First-principles data

N on O's site near the interface of amorphous Al2O3 on amorphous InGaZn4O7, 2.3 Å into the amorphous Al2O3 from interface 1, at a site bonded to 4 Al
functional: TASK
remark: one site in one model; shallow levels aren't counted; includes a wider rearrangement of the stack
stable charge with the Fermi level at the VBM of amorphous InGaZn4O7: 4 e
stable charge with the Fermi level at the CBM of amorphous InGaZn4O7: -1 e